Simulation summary

N diffusion along the Σ11 (332)[1-10] symmetric tilt grain boundary in bcc Mo; DFT-PBEsol (remark: the same calculation in r2SCAN missed its lab check); migration barrier of the interstitial N (along [1-10]) 2.16 eV; migration barrier of the interstitial N (along [11-3]) 1.49 eV
N diffusion along the coherent interface of Ir(111) with Ru(0001), matched at 1:1 surface cells, rotated by 0°, Ru strained by 0.5% and 0.5%; DFT-PBEsol (remark: the same calculation in r2SCAN missed its lab check; an idealized interface); migration barrier of the interstitial N (along [-101]) 1.57 eV; migration barrier of the interstitial N (along [1-21]) 1.57 eV